substrate-free MoS$_2$ monolayer with sulfur vacancies on 1/16 of its top-face S sites and adsorbed MoF$_6$, molecular adsorbate, areal density 0.72 nm⁻²
functional: rev-vdW-DF2//r2SCAN+rVV10
remark: not checked against measurements; the gap nearly closes, so it's sensitive to the cell and method
ΔE$_{ads}$ (negative means binding): -0.33 eV

MoO2(acac)2 adsorbed on Mo(321), acac: acetylacetonate
functional: detailed balance with unit sticking on optB88-vdW//rev-vdW-DF2
remark: the same calculation in rev-vdW-DF2 missed its lab check on binding energies; some starts fell apart, so it may be short-lived
log10 k$_{des}$(200 °C) in s⁻¹: -48.9
log10 k$_{des}$(300 °C) in s⁻¹: -36.6
log10 k$_{des}$(400 °C) in s⁻¹: -28.0

amorphous-phase InGaZnO$_4$, O atom (bonded to 2 In and 2 Ga; 3.06 Å from the defect) at an O vacancy (charge 0; the missing O was bonded to 1 In, 1 Ga and 1 Zn; nearest metals In at 1.4 Å, Ga at 1.6 Å, Zn at 2.3 Å, Zn at 2.8 Å and Zn at 3.0 Å)
functional: r2SCAN
remark: not checked against measurements; a learned potential made the glass; with the core hole its sign may differ
initial-state O 1s binding energy relative to the average for oxygen in the defect-free film: 0.37 eV
initial-state oxygen 1s core-electron binding energy minus that of the same atom without the defect: 0.03 eV

OH-terminated amorphous SiO2 (4.1 groups/nm²) with Mo(CO)5* from Mo(CO)6 adsorption (CO given off as the byproduct), reaction Mo(CO)5* + H2 → Mo(CO)4(H2)* + CO, lateral cell area: 1.45 nm²
functional: ωB97M-V//r2SCAN+rVV10
remark: not checked against measurements; one patch of a glass that a learned potential made; the slab has a lower form
ΔE$_{rxn}$ (separated reactants → adsorbed products): 0.59 eV
reaction energy from the separated reactants to the separated products: 0.73 eV
desorption energy E$_{des}$ of the gas-phase product: 0.14 eV

beta-N$_4$Si$_3$, Cr at the Si position, net charge -2, S = 2 spin state, roughly Cs-symmetric
functional: PBEsol on HSE06 geometries
total net spin on chromium atoms: 3.30 electrons
total net spin on nitrogen atoms: 0.44 electrons
total net spin on silicon atoms: 0.26 electrons

BCC Mo(110) to CsCl-type RuSi(110) contact, sequence from the lowest layer up, 11:6 near-coincidence of surface cells, strains within 1.8%, 9° rotation between one crystal's close-packed rows and the next's
functional: PBEsol
remark: the same calculation in r2SCAN missed its lab check; an idealized interface
W$_{adh}$, RuSi on Mo: 4.17 J m⁻²

Ga-doped Ge (Fd-3m, 6.8×10²⁰ cm⁻³, 1.56 at.% substitutional Ga), periodic arrangement of neutral dopant atoms, undoped bulk r2SCAN cell dimensions, without spin-orbit coupling, E$_{CBM}$ evaluated at L
functional: r2SCAN
remark: the same calculation in HSE06 missed its lab check; the band edge that is followed isn't the host's outermost in this method
calculated E$_g$(doped) − E$_g$(undoped), taken between host-like band edges: -0.025 eV

hydroxylated (0001) surface of hexagonal La$_2$O$_3$ with 10.0 OH groups per nm², full inhibitor layer of (dimethylamino)trimethylsilane (bound by SiMe3(NMe2) + H* → SiC3H9* + C2H7N), lateral cell area 1.20 nm², 2.5 molecules per square nanometre
functional: HSE06-D3(BJ)//r2SCAN+rVV10
remark: r2SCAN+rVV10 missed its lab check on layers' densities and losses; the slab has a lower form; this layer may not form
reaction energy per molecule, averaged over the layer: -1.36 eV
energy change on re-adsorption of the most loosely bound inhibitor molecule: -1.39 eV